Computed values

Task: estimate the rev-vdW-DF2 result for a supported Ti2 cluster on low-cristobalite SiO2(101) covered with OSiMe3 at 2.4 groups/nm² and OH at 2.4 groups/nm² (adsorption only, no surface reaction) (remark: the same calculation in r2SCAN+rVV10 missed its lab check; may include a change of the surface itself; an atom lies within the surface; rests on an intact structure that is metastable against reacting with the surface; the flat form may be barely stable, or a saddle).
Answer: energy of the non-flat (heaped or upright) geometry referenced to the flat-lying geometry 0.77 eV